PBEsol on r²SCAN+rVV10 geometries gives a (-201)-oriented freestanding β-Ga2O3 (C2/m) film 6 cation layers thick (indexed on a 12.2 × 3.0 × 5.8 Å cell, 2×1 cell, with 1 H2O taken up on each face per 45 Å² cell) (remark: not checked against measurements) an energy relative to the bulk β (C2/m) phase and free H2O at 0 K of 101.9 meV per cation.